DFT results

1. LaFAt₂ (space group No. 160): r2SCAN+D3(BJ) volume 33.0 Å³ per atom
2. Ir₂Si (space group No. 225), (311)-oriented surface, slab thickness = 11.8 Å: mBEEF WF 5.06 eV
3. CrWB (space group No. 62), neutral Cr antisite on the W site, vs. pure elements, 24 atoms/cell: PET-OMat-S (machine-learned potential) E_f 0.36 eV
4. GaCu₂Hf₂ (space group No. 127), (101)-oriented surface, slab thickness = 13.2 Å: hybrid DFT (HSE06) calculated electronic band gap 0.00 eV
5. IrMnZrSi (space group No. 216): SevenNet-l3i5 (machine-learned potential) volume 14.6 Å³ per atom
6. Hg₃Zn₃Ni₈Ge₂ (space group No. 38): LAK volume 14.2 Å³ per atom
7. BaSrMn2O5 (space group P4/mmm), neutral Sr interstitial, 36-atom cell: PBEsol+DMFT (remark: not the ground state) largest persistent d-electron local moment in the paramagnet 4.292 μ_B, max. instantaneous d moment 4.375 μ_B
8. Cu4MoW3O14 (space group P1): PET-MAD-S 1.6 (machine-learned potential) volume 12.1 Å³ per atom
9. GaAgCa₂N (space group No. 11), (001)-oriented surface, slab thickness = 22.1 Å: DFT (r2SCAN) E_surf 0.60 J/m^2
10. PbHgO₃ (space group No. 148), neutral vacancy on the Pb sublattice, 40-atom simulation cell: hybrid DFT (HSE06) calculated energy gap between occupied and unoccupied states 0.000 eV
11. CdI2-type TiTe₂, Bi replacing Te, 1/18 substitution: r2SCAN+rVV10 (remark: doubtful: it includes the strain energy of another functional's geometry) substitution energy E_sub 1.34 eV
12. TlKO₂ (space group No. 166), (11-20)-oriented surface, slab thickness = 5.2 Å: HISS valence band maximum below the vacuum level 5.82 eV
13. FrK2NbO4 (space group I-42m): PET-MAD-S 1.6 (machine-learned potential) Hill shear modulus 9.29 GPa, Hill-averaged Young's modulus 25.59 GPa, C11 70.20 GPa, C12 22.07 GPa, C13 25.84 GPa, C33 37.68 GPa
14. Ca3Cu2Zn2Sb4 (space group P-3m1), Cd substituting for Zn, 1 in 6: rev-vdW-DF2 (remark: doubtful: the average over energy may be far from the value at the Fermi level itself, and can even change the other way) D(E) averaged from about 0.4 eV below to about 0.4 eV above E_F 0.145 states/eV per atom
15. Zn₃Ca₅ (space group No. 69), Ga replacing Zn (site 2 of 3), 1/12 substitution: hybrid DFT (HSE06) substitution energy E_sub -0.45 eV
16. In₂Ca₅ (space group No. 15), neutral native In interstitial, In-rich environment, 28 atoms per supercell: DFT (PBEsol) E_f -0.41 eV
17. CdO (space group Fm-3m), As substituting for O, 12.5% As: DFT (PBEsol) D(E) averaged from about 0.4 eV below to about 0.4 eV above E_F 0.277 states/eV per atom
18. TiNb (space group I4/mmm), neutral Ti-on-Nb antisite (site 2 of 2), 32-atom cell: HSE03 D(E) averaged from about 0.4 eV below to about 0.4 eV above E_F 1.317 states/eV per atom
19. CuPbF₄ (space group No. 12), (010)-oriented surface, slab thickness = 11.5 Å: BEEF-vdW (remark: doubtful: it includes the strain energy of another functional's geometry) E_surf 0.33 J/m^2
20. ZnSc₂Mg (space group No. 99), (110)-oriented surface, slab thickness = 11.1 Å: DFT (r2SCAN) avg. NN distance r_NN 2.878 Å, film thickness (nucleus to nucleus) 8.896 Å, min. internuclear distance 2.771 Å
21. GaRh₃ (space group No. 221), (111)-oriented surface, slab thickness = 10.9 Å: HSE12s (remark: doubtful: it includes the strain energy of another functional's geometry) E_surf 1.68 J/m^2
22. InIrO₄ (space group No. 109): MACE-MPA-0 (machine-learned potential) Hill shear modulus 56.82 GPa, Hill-averaged Young's modulus 154.3 GPa, C11 327.3 GPa, C12 52.52 GPa, C13 139.2 GPa, C33 324.4 GPa
23. Zn₃Ag₄ (space group No. 65), neutral vacancy on the Zn sublattice, 28-atom simulation cell: DFT (PBEsol) D(E) averaged from about 0.4 eV below to about 0.4 eV above E_F 0.302 states/eV per atom
24. Ni₄PdPt₄Fe₃ (space group No. 6): PBEsol+DMFT largest persistent d-electron local moment in the paramagnet 2.823 μ_B, max. instantaneous d moment 2.977 μ_B
25. MgYRh4Sb2 (space group R-3m), (11-20) surface, 11.1 Å film: HSEsol WF 4.01 eV
26. Al₆Cu₃Co (space group No. 156), Zn replacing Al (site 6 of 6), 1/18 substitution: AM05 D(E) averaged from about 0.4 eV below to about 0.4 eV above E_F 0.216 states/eV per atom
27. Al₄GaAs₄Sb (space group No. 5): hybrid DFT (HSE06) calculated electronic band gap 1.64 eV
28. Se8TeO3 (space group C2): rev-vdW-DF2 (remark: doubtful) energy at which optical absorption first reaches 10 per micrometre 1.447 eV
29. MoTi₄ (space group No. 2): HSEsol D(E) averaged from about 0.4 eV below to about 0.4 eV above E_F 0.831 states/eV per atom
30. ScAlN2 (space group P4mm), Zr substituting for Sc (site 1 of 3), 1 in 12: SCAN+rVV10 calculated energy gap between occupied and unoccupied states 0.000 eV
31. rhombohedral BaBiO3 (space group R-3), P substituting for O, 1 in 18: DFT (PBEsol) substitution energy E_sub 4.73 eV
32. half-Heusler PtTiGe (space group No. 216), Mo replacing Ti, 1/8 substitution: DFT (LDA) (remark: doubtful: the moment doesn't fit the electron count, so bands are partly filled on this k-mesh) total spin moment per cell 1.769 μ_B, highest spin moment of any atom 0.891 μ_B